Formula  Space group  Functional  Shear modulus of elasticity [GPa]  Young's modulus E [GPa]
Li2BeSiS4  I-4  r2SCAN  29  73
Pb2TeSe  R-3m  r2SCAN  27.5  69
TiV2O4  Cmmm  r2SCAN+U  80.7  200
Sc2 Se3  Fddd  r2SCAN+rVV10  37  91
Fe5SiO8  R3m  r2SCAN+U  68  181
Sc5Al  P21/m  r2SCAN  39  98
Mg5 P8  C2/m  r2SCAN  49  117
ordered HgSn$_{0.5}$Si$_{0.5}$P$_{2}$  I$\bar{4}$  r2SCAN  37  96
CaLaAlO4  I4mm  r2SCAN  90  230
Ca4 N2 S1  Pnma  r2SCAN+rVV10  47  117
O5 Ti3  C2/m  r2SCAN  82  215
In2 P2 Sr1  P6$_{3}$/mmc  r2SCAN  38  93